Computed values

[transition-state theory on ωB97M-V//r2SCAN+rVV10] a-SiO2 (4.1 OH/nm²), (ethylcyclopentadienyl)(pyrrolyl)ruthenium adsorbed on a full inhibitor layer of acetic acid (bound by AcOH + OH* → C2H3O2* + H2O; 3.4 per nm²), less one molecule per cell,, 1.45 nm² supercell (remark: not checked against measurements; one patch of a glass that a learned potential made; the slab has a lower form; with estimated vibrations): Arrhenius activation energy of molecular desorption (250 °C) = 0.94 eV, log10 of the rate constant of molecular desorption in s⁻¹ (150 °C) = 6.8, log10 of the rate constant of molecular desorption in s⁻¹ (250 °C) = 8.9, log10 of the rate constant of molecular desorption in s⁻¹ (350 °C) = 10.4
[transition-state theory on optB88-vdW//r2SCAN+rVV10] β-Si3N4(0001) surface terminated with 6.0 OH nm⁻² and 6.0 NH nm⁻², HfCl4 adsorbed, 1.50 nm² supercell (remark: not checked against measurements; includes a surface proton's move; the slab has a lower form): Arrhenius activation energy of molecular desorption (250 °C) = 1.40 eV, log10 of the rate constant of molecular desorption in s⁻¹ (150 °C) = 0.6, log10 of the rate constant of molecular desorption in s⁻¹ (250 °C) = 3.8, log10 of the rate constant of molecular desorption in s⁻¹ (350 °C) = 6.0, log10 of the rate constant of molecular desorption in s⁻¹ (450 °C) = 7.5